Calculated properties

Compound  Space group  Case  Method  Surface energy [J/m²]
(011)-oriented CuCd2(PO4)2 surface  P-1, no. 2  terminated by Cd over O  r2SCAN meta-GGA  0.61
(131)-oriented Ti6C5 surface  C2/m, no. 12  terminated by Ti6C5 over Ti6C5  r2SCAN meta-GGA  1.99
Ca8Ga2Al  C2/m  (201) surface, ending in Ca over 2 Ca  r2SCAN meta-GGA  0.56
Al2Te5  C2/m  (001) surface, ending in half a plane of Te over Te and AlTe  r2SCAN+rVV10  0.25
Hf3Al4C6  R-3m  (10-17) surface, ending in Al over C and C  r2SCAN meta-GGA  1.80
BaZrSiO5  C2/c  (100) surface, ending in O over O and BaZrSiO  r2SCAN meta-GGA  0.51
(211)-oriented BaMg4Sn2 surface  P42/mnm, no. 136  terminated by Mg over MgSn  r2SCAN meta-GGA  0.64
(110)-oriented MgFeSi2O6 surface  C2/c, no. 15  terminated by O over Fe  r2SCAN+U  0.89
fluorite-type PtAl2  Fm-3m  (110) surface, ending in PtAl2 over PtAl2  r2SCAN meta-GGA  1.50
C4H16I4N2O2Pb  P21/c  (010) surface, ending in H over HI  r2SCAN+rVV10  0.23
(010)-oriented NbSi surface  Cmcm, no. 63  terminated by Nb over Si  r2SCAN meta-GGA  1.82
(100)-oriented BaPt2InSn surface  P21/m, no. 11  terminated by Sn over Pt  r2SCAN meta-GGA  0.76